First-principles data

1. Ge2Bi2S5 [P-3m1], +2.4% biaxial strain in the (0001) plane: optPBE-vdW computed lowest direct band-gap energy E_dir 0.753 eV
2. titanite-type CaGe2O5 [#15]: HSE06 computed lowest direct band-gap energy E_dir 4.608 eV